Computed values

r²SCAN with HSE06 band edges run on ZrO2 (Pca21), interstitial Au (remark: a lower state may be missing; spin-orbit coupling matters here, and is left out; less sure for a partly filled d or f shell; the carriers may be the host's own; the host's gap may be too narrow; the guest may have taken a host atom's site) finished: transition level ε(+/-) measured from the VBM = 3.22 eV, transition level ε(+/-) measured down from the CBM = 2.28 eV
r²SCAN on r²SCAN+rVV10 geometries run on amorphous Al2O3 with 7.2 F per nm², surface Al atom (bonded to F and 4 O, and to Br of the adsorbate; 1.8 Å below the adsorbate-free surface's top heavy atom) beside intact adsorbed HBr, coverage 0.90 per nm² (remark: one small patch, and a learned potential made the glass; the surface is metastable, as it has a lower form; a bond of the surface opens) finished: Al Bader charge (ground state) = 2.51 e, Bader charge of Al with the core hole (hole charge included) = 2.86 e
a collision-limit estimate on CCSD(T)//PBE0-D3(BJ) run on the gas-phase reaction CoCp(CO)(OH2) → CoCp(OH2) + CO (remark: not checked against measurements; a ground state's spin is unsure; a large T1 diagnostic) finished: upper bound on log10(k∞/s⁻¹) at 200 °C = 2.5, upper bound on log10(k∞/s⁻¹) at 300 °C = 5.1, upper bound on log10(k∞/s⁻¹) at 400 °C = 6.9
HSE06 run on vacant O site in amorphous Ga2O3, S7 (180-atom structural model) (remark: a learned potential made the glass; not checked against measurements; the RPA puts such levels lower in energy; corrected for the glass's own relaxation) finished: thermodynamic (+2/0) level measured downwards from the conduction band minimum, with the site optimized separately for each charge state = 0.23 eV
r2SCAN run on amorphous InGaZnO4 generated with a cooling rate of 270 K/ps, O atom (bonded to 3 In and 1 Ga; 2.72 Å from the defect) at an O vacancy holding one H (charge -1; as H on metal; the missing O was bonded to 2 In and 2 Zn; nearest metals Zn at 1.8 Å, In at 2.1 Å, Zn at 2.1 Å, In at 2.4 Å and Ga at 3.3 Å) (remark: such values missed their lab check; a learned potential made the glass; it may ionize in a larger cell; metals trap two of the electrons, and in HSE06 such forms are almost never as stable as charge +1) finished: NQCC C_Q for ¹⁷O = 2.52 MHz, quadrupolar asymmetry parameter η_Q = 0.54
r²SCAN+rVV10 run on bare (110) face of NiAl, surface Ni atom (bonded to 6 Al and 4 Ni, and to O of the adsorbate; 0.2 Å below the adsorbate-free surface's top heavy atom) beside reacted O3 (split into 3 × O (on Al and Ni)), 1.08 nm⁻² coverage (remark: other products may be lower) finished: d_min(Ni–Al) = 2.36 angstrom, maximum Ni–Al bond length = 2.76 angstrom, shortest Ni–Ni bond length = 2.62 angstrom, upper end of the Ni–Ni bond-length range = 2.97 angstrom, substrate–adsorbate bond distance d(Ni–O) = 1.94 angstrom
scalar-relativistic PBE0 run on single gas-phase pair of neutral B and Cr atoms, lowest-lying state found, central collision (b = 0), energy in the centre-of-mass frame (remark: not checked against measurements) finished: turning-point distance for a collision energy of 1000 eV = 0.310 angstrom, turning-point distance for a collision energy of 3000 eV = 0.1877 angstrom
optB88-vdW//rev-vdW-DF2 run on CF3CO adsorbed on Rh(111) with an O precoverage of 6.0 nm⁻², 1.01 nm² surface supercell (remark: the same calculation in rev-vdW-DF2 missed its lab check on clean surfaces) finished: formation energy ΔE_f with respect to gaseous H2O, CH4, HF and H2 = 3.81 eV, change in adsorption energy relative to the clean surface (positive = weaker binding) = 0.32 eV
B2GP-PLYP-D3(BJ)//ωB97X-D3(BJ) run on the gas-phase ion-pair formation e⁻ + CH2CHO → C2H3⁺ + O⁻ + e⁻, parent molecule: vinoxy radical (remark: not checked against measurements) finished: E_th (thermochemical, 0 K) = 12.57 eV
B2GP-PLYP-D3(BJ)//ωB97X-D3(BJ) run on reaction GeH3(NH2)(g) + e⁻ → GeH2(NH2)⁺(g) + H(g) + 2e⁻ (remark: not checked against measurements) finished: E_th (thermochemical, 0 K) = 10.15 eV
rev-vdW-DF2 run on clean Ag(111) single-crystal surface, ordered monolayer of the thiol C11H24S (R-SH → RS* + ½ H2, R = undecyl), coverage 5.56 molecules nm⁻², 2 per surface cell (remark: this kind of calculation missed its lab check; without the metal adatoms that real thiolates bind) finished: monolayer height, measured from the uncoated surface's highest atom to the molecules' highest atom with H omitted = 15.6 angstrom
PBEsol ΔSCF on r²SCAN geometries run on Si (silicon), Si–Sn defect pair (Si_i–Sn_Si), charge +2, atom: Si with 9 Si at 2.47 to 2.83 Å and 1 Sn at 2.84 Å, part of the defect (remark: such values missed their lab check; one k-point can split like atoms by about 0.3 eV; the frozen core may make Si's shifts 10 to 20% too large) finished: Si 2p binding energy shift with respect to the pristine bulk = 1.70 eV
LAK on r²SCAN geometries run on amorphous multicomponent oxide with In, Ga and Zn cations in a mole ratio of 1:1:4, Zn atom (bonded to 4 O; 2.65 Å from the defect) at interstitial H (charge +1; as a hydroxyl; nearest metals In at 2.5 Å, Zn at 2.5 Å, Zn at 2.5 Å, Zn at 2.7 Å and In at 2.8 Å) (remark: such values missed their lab check; a learned potential made the glass; includes a lasting rearrangement of the glass) finished: C_Q (e²qQ/h) of ⁶⁷Zn = 22.7 MHz
r²SCAN on HSE06 geometries run on beta-silicon nitride, interstitial Ti atom (Ti_i), charge 0, spin 1, about Ci symmetry, nucleus: Si with 4 N at 1.73 to 1.74 Å, 3.47 Å from the atom with the most spin, mean of 2 alike, the lower in isotropic coupling's size of 2 such (remark: this charge is never the stable one; the isotropic part lacks core polarization) finished: isotropic ²⁹Si hyperfine parameter A_iso = -1.71 MHz, anisotropic part b of the silicon-29 hyperfine interaction (where A∥ = a + 2b) = 0.60 MHz
rev-vdW-DF2 run on SiHBr(a) → SiBr(a) + H(a) on the Si-terminated (110) face of Mo3Si (remark: this method missed its lab check; the top lies below the separated reactants or products) finished: energy barrier for the surface reaction from the adsorbed initial state = 0.17 eV
r2SCAN run on amorphous indium-gallium oxide (2:1 In:Ga), O atom (bonded to 1 In and 2 Ga; 2.83 Å from the defect) at interstitial H (charge +1; as a hydroxyl; nearest metals In at 2.6 Å, In at 2.6 Å, In at 2.9 Å, In at 3.2 Å and Ga at 3.4 Å) (remark: not checked against measurements; a learned potential made the glass; without the cell's charged background, about 0.2 eV higher per unit of positive charge; with the core hole its sign may differ) finished: initial-state contribution to the O 1s binding energy shift from the average over O atoms in the defect-free film = 0.12 eV, O 1s binding energy shift without final-state effects, relative to the same atom in the absence of the defect = 0.05 eV
harmonic transition-state theory on optB88-vdW//rev-vdW-DF2 run on NH2NH* dissociation to NHNH* + H* at the (110) surface of tungsten (remark: the same calculation in rev-vdW-DF2 missed its lab check on barriers) finished: base-10 logarithm of the forward reaction rate constant in s⁻¹ at 200 °C = 4.3, base-10 logarithm of the forward reaction rate constant in s⁻¹ at 300 °C = 5.9, base-10 logarithm of the forward reaction rate constant in s⁻¹ at 400 °C = 7.1, log10 k_b (s⁻¹ per site, unit coverages) at 300 °C = -2.5
scalar-relativistic CCSD(T) run on an isolated pair of neutral Cr and Cu atoms, lowest electronic state found, relative to the separate atoms (remark: not checked against measurements) finished: pair interaction energy at an interatomic distance of 0.6 Å = 595.8 eV, pair interaction energy at an interatomic distance of 0.7 Å = 333.8 eV, pair interaction energy at an interatomic distance of 0.8 Å = 198.6 eV, pair interaction energy at an interatomic distance of 0.9 Å = 121.9 eV, pair interaction energy at an interatomic distance of 1.2 Å = 29.67 eV, pair interaction energy at an interatomic distance of 1.3 Å = 18.58 eV
r²SCAN+rVV10 run on CO2 adsorbed on hydroxylated bixbyite Y2O3(111), with 3.1 bridging OH per nm², coverage 0.52 per nm², intact finished: shortest C(adsorbate)-Y(surface) bond length = 2.71 angstrom, shortest O(adsorbate)-Y(surface) bond length = 2.37 angstrom, shortest C(adsorbate)-O(surface) bond length = 1.36 angstrom, largest Δr(C–O) upon adsorption = 0.106 angstrom
optB88-vdW//r²SCAN+rVV10 run on amorphous SiO2 surface bearing 4.1 OH groups per nm², reaction O-H* + MoO2Br2 → O-MoO2Br* + HBr at a full inhibitor layer of bis(dimethylamino)dimethylsilane (bound by SiMe2(NMe2)2 + H* → SiC4H12N* + C2H7N; 2.1 per nm²), less one molecule per cell,, 1.45 nm² surface unit cell (remark: not checked against measurements; one patch of a glass that a learned potential made; the reference layer relaxed to a lower form; the slab has a lower form) finished: energy change of reaction from isolated reactants to adsorbed products = -0.29 eV, overall reaction energy, separated reactants to separated products = -0.20 eV
RPBE//rev-vdW-DF2 run on H2 adsorbed on the Mo(110) surface (remark: the same calculation in rev-vdW-DF2 missed its lab check on binding energies) finished: harmonic-oscillator adsorption free energy at 10 Pa, 200 °C = 0.73 eV, harmonic-oscillator adsorption free energy at 10 Pa, 300 °C = 0.93 eV, harmonic-oscillator adsorption free energy at 10 Pa, 400 °C = 1.12 eV
r²SCAN+rVV10//rev-vdW-DF2 run on CO2 adsorbed on Si-terminated NiSi2(111) (remark: the same calculation in rev-vdW-DF2 missed its lab check) finished: adsorption energy (negative values indicate binding) = -0.36 eV, formation energy (gas-phase references: H2O, CH4, H2) = 1.97 eV
RPBE//rev-vdW-DF2 run on dissociation of adsorbed Mo(OH)Cl into adsorbed Mo(OH) and Cl on Mo/N-terminated β-Mo2N(001) finished: energy barrier for the surface reaction from the adsorbed initial state = 0.61 eV
BEEF-vdW on rescaled rev-vdW-DF2 geometries run on F in place of one N atom 2.1 Å below the TiN(100) surface (remark: the same calculation in rev-vdW-DF2 missed its lab check on pure metals; magnetic, but relaxed without spin) finished: substitution energy (F taken from gaseous HF minus ½ H2, N returned to gaseous NH3 minus 3/2 H2) = 2.15 eV, segregation energy relative to the equivalent site 4.3 Å below the surface (negative if this site is favored) = 0.70 eV